First-principles data

Formula; System; Method; Remark; Result
In₂O₃ in the amorphous phase; O atom (bonded to 3 In at 2.05 to 2.12 Å), non-defective cell, melt-quench realization 2; r2SCAN; "such values missed their lab check; a learned potential made the glass"; "C_Q(¹⁷O) 5.19 MHz; quadrupolar asymmetry parameter ηQ 0.59"
Pca21-phase HfO₂ in which Zr fills adjacent cation planes normal to a in turn, on 25% of the cation sites; mechanically free, Hf₂₄Zr₈O₆₄ cell, monodomain, long axis as 1, polarization as 3, sign of P taken from the fluorite reference; PBEsol; not checked against measurements; "piezoelectric coefficient d33 -2.2 pm/V; piezoelectric coefficient d31 -2.5 pm/V; piezoelectric coefficient d32 -2.1 pm/V; piezoelectric coefficient d15 -2.6 pm/V; piezoelectric coefficient d24 7.9 pm/V; effective thin-film piezoelectric constant d33,f, clamped in plane, along c -3.63 pm/V"
isolated system of one neutral rhenium atom and one neutral mercury atom; minimum-energy electronic state among those found; scalar-relativistic r²SCAN; -; "energy of the next electron configuration found above the lowest at 0.45 Å separation 0.07 eV; energy of the next electron configuration found above the lowest at 0.5 Å separation 0.48 eV; energy of the next electron configuration found above the lowest at 0.6 Å separation 0.48 eV; energy of the next electron configuration found above the lowest at 0.7 Å separation 0.10 eV; energy of the next electron configuration found above the lowest at 0.8 Å separation 0.24 eV; energy of the next electron configuration found above the lowest at 0.9 Å separation 0.48 eV"
glassy AlOF; reaction Al* + 3 F* + 2 PMe3(g) → Al vacancy + AlF3(PMe3)2(g) at a top Al atom (originally bonded to 4 F and 2 O), surface: rebuilt, cell area: 1.39 nm²; rev-vdW-DF2//r²SCAN+rVV10; "not checked against measurements; one site of one small amorphous model"; overall ΔE per removed atom 2.60 eV
hydroxylated monoclinic HfO2(-111), with 2.3 terminal OH and 2.3 bridging OH per nm²; "surface Hf atom (bonded to 6 O, and to F of the adsorbate; 1.9 Å below the adsorbate-free surface's top heavy atom) beside intact adsorbed HF, coverage 0.76 per nm²"; r²SCAN on r²SCAN+rVV10 geometries; at best metastable, as a reacted form is lower; "atoms-in-molecules (AIM) charge on Hf in the ground state 2.65 e; final-state partial charge on Hf from Bader analysis, including the charge of the core hole 2.79 e"
clean Pt(111); "HfCl4 adsorbed on a full inhibitor layer of ethanol (bound by EtOH → C2H5O* + ½ H2; 4.2 per nm²), less one molecule per cell,, 1.67 nm² periodic slab, gas held at 10 Pa"; transition-state theory on optB88-vdW//r²SCAN+rVV10; "not checked against measurements; with estimated vibrations"; log₁₀ of the equilibrium fractional surface coverage of the undissociated molecule at 250 °C, reactions excluded 0.0
vacancy-compensated Ni-doped Pca2₁ ZrO₂, Ni on 6.25% of cation sites and vacancies on 3.12% of O sites; fully relaxed, one Zr₃₀Ni₂O₆₂ special quasirandom structure (SQS), single-domain, x_1 along the long axis and x_3 along P, with P referenced to fluorite; PBEsol; not checked against measurements; "e33 -0.91 C m⁻²; e31 -0.58 C m⁻²; e32 -1.30 C m⁻²; e15 -0.04 C m⁻²; e24 0.81 C m⁻²"
interstitial H at the Σ3 (112)[1-10] symmetric tilt grain boundary in L12 Al3Sc; boundary loaded with 0.61 solute atoms per nm²; RPBE; not checked against measurements; lowest segregation energy relative to the same kind of site in bulk Al₃Sc (negative if bound) -0.68 eV
free-standing 2H-MoSe₂ monolayer with Co at the Mo site; -; rev-vdW-DF2; "a lower bound, as the guest's own compounds aren't counted; not checked against measurements"; "Mo-rich formation energy for charge state q = 0, with cobalt supplied from its hcp metal 3.20 eV; Se-rich formation energy for charge state q = 0, with cobalt supplied from its hcp metal 1.35 eV"
reactant complex of the gas-phase oxidative addition Ru(CH3)Cp(CO) + NH3 → RuH(CH3)(NH2)Cp(CO); S = 0; ωB97X-D3(BJ); -; "scissile N–H bond distance 1.02 Å; Mayer bond order of the N–H bond broken in the reaction 0.96; Ru–N distance (bond formed in the reaction) 2.15 Å; Ru-N Mayer bond order (bond formed by the reaction) 0.44; Ru–H distance (bond formed in the reaction) 2.66 Å; Ru-H Mayer bond order (bond formed by the reaction) 0.02"
gas-phase EI fragmentation pathway ScBr₂(NH₂) + e⁻ → ScBr(NH₂) + Br⁺ + 2e⁻; -; r²SCAN-D4//ωB97X-D3(BJ); not checked against measurements; thermochemical threshold at 0 K 16.61 eV
O-site H (H_O) in a low-density amorphous InGaZnO₄ model (5.24 g/cm³); EF = EC, with ½O₂ and ½H₂ as reference states; DD-PBE0; "a learned potential made the glass; not checked against measurements"; standard deviation of the formation energy over sites, charge state +1 0.32 eV